DFT results

HSE06 hybrid DFT gives PbSnSeTe (No. 11) (remark: doubtful: the step to a band edge, which was taken from another method's bands, may not hold here) a theoretical smallest valence-to-conduction band gap at the same k-point of 0.315 eV.
HSE06@PBE predicts that KCs3BrICl2 (P4/mmm) has a theoretical smallest valence-to-conduction band gap at the same k-point of 5.120 eV.
In the lab, unstrained ZnGa2Se4 (defect chalcopyrite, I-4) shows a band gap of 2.2 eV (298 K, approximate). HSE06@PBE predicts that defect chalcopyrite ZnGa2Se4 (I-4) (+2% biaxial strain in the (001) plane) has a theoretical smallest valence-to-conduction band gap at the same k-point of 2.376 eV.
HSE06@PBE predicts that CaSrSn2O6 (P4/mmm) (at 12 GPa) has a theoretical smallest valence-to-conduction band gap at the same k-point of 5.679 eV.
GW (G0W0 from PBE) gives HfSSe (P3m1) a theoretical smallest valence-to-conduction band gap at the same k-point of 2.434 eV.
HSE06 hybrid DFT predicts that SiGe5N8 (No. 9) (-2.4% biaxial strain in the (001) plane) has a theoretical smallest valence-to-conduction band gap at the same k-point of 4.756 eV.
DFT (PBEsol) predicts that Sc3Si2N3O4 (No. 119) has a theoretical smallest valence-to-conduction band gap at the same k-point of 2.295 eV.
HSE06@PBE predicts that Mo3WS4Te4 (No. 6) (-1.5% biaxial strain in the (001) plane) has a theoretical smallest valence-to-conduction band gap at the same k-point of 1.407 eV.
DFT-LDA gives a 2D sheet of lead selenide (PbSe) (+2% biaxial strain in its plane) a theoretical smallest valence-to-conduction band gap at the same k-point of 1.148 eV.
GW (G0W0 from PBE) gives rocksalt calcium telluride (+1% uniaxial strain along [001]) a theoretical smallest valence-to-conduction band gap at the same k-point of 3.949 eV.
DFT (PBEsol) gives BaSi6N8 (No. 44) (+3.6% shear strain between [001] and [010]) a theoretical smallest valence-to-conduction band gap at the same k-point of 3.570 eV.
DFT (PBEsol) predicts that GaAlIn2O6 (No. 146) (+1.6% biaxial strain in the (0001) plane) has a theoretical smallest valence-to-conduction band gap at the same k-point of 2.128 eV.